With r2SCAN+rVV10, we obtain for the etch step (*Ge)GeF3 + H2O(g) → *GeH + GeF3(OH)(g) (H2O breaking the last Ge-Ge back bond) on Ge(111):H (1 H per top Ge) (1.25 nm² slab model) (remark: its k-points omit Γ, so the gap may be too wide) a slab LUMO energy vs. vacuum after reaction, with any gas-phase product removed of -3.20 eV.

Calculations on the reaction O-GaEt2* + H → O-GaEt(CH2CH2)* + H2 (hydrogen abstraction by a radical; following O-H* + GaEt3 → O-GaEt2* + C2H6; the grafted Ga is bonded to one O and one OH of the surface) on hydroxylated α-cristobalite SiO2(101) (single silanols, 4.9 OH/nm²) (lateral cell size 1.63 nm²) with HSE06-D3(BJ)//r2SCAN+rVV10 yield an energy of the slab's lowest unoccupied state relative to the vacuum level after reaction and removal of any gas-phase product of -1.48 eV.

With HSE06-D3(BJ)//r2SCAN+rVV10, we obtain for the reaction N-InMe2* + N2H4 → N-InMe(NHNH2)* + CH4 (co-reactant's ligand exchange; following N-H* + InMe3 → N-InMe2* + CH4; the grafted In is bonded to one N and two NH2 of the surface) on β-Si3N4(0001) functionalized with 6.0 NH2 and 6.0 NH per square nanometer (lateral cell size 1.50 nm²) an energy of the slab's lowest unoccupied state relative to the vacuum level after reaction and removal of any gas-phase product of -1.11 eV.

With HSE06-D3(BJ)//r2SCAN+rVV10, we obtain for the reaction O-H* + GeH4 → O-GeH3* + H2 (first ligand exchange) on hydroxylated α-Al2O3(0001), with 15.3 bridging OH per nm² (lateral cell size 1.37 nm²) an energy of the slab's lowest unoccupied state relative to the vacuum level after reaction and removal of any gas-phase product of -0.78 eV.

Calculations on the reaction O-H* + O-Hf(C5H5)(NMe2)2* → (O)2Hf(C5H5)(NMe2)* + HNMe2 (later ligand exchange; following O-H* + HfCp(NMe2)3 → O-Hf(C5H5)(NMe2)2* + HNMe2; the grafted Hf is bonded to one O of the surface) on amorphous Ta2O5 surface with 4.7 OH groups per square nanometer (lateral cell size 1.27 nm²) with HSE06-D3(BJ)//r2SCAN+rVV10 (remark: one patch of a glass that a learned potential made; the starting surface has a lower form) yield an energy of the slab's lowest unoccupied state relative to the vacuum level after reaction and removal of any gas-phase product of -2.22 eV.

With r2SCAN+rVV10, we obtain for the etch step (*Si)(*SiH)SiI2 → the surface without it + SiI2(g) (SiI2 leaving; once the site has reacted with 1 HI) on Si(110):H (1 H per top Si) (1.25 nm² slab model) (remark: its k-points omit Γ, so the gap may be too wide) a slab LUMO energy vs. vacuum after reaction, with any gas-phase product removed of -3.47 eV.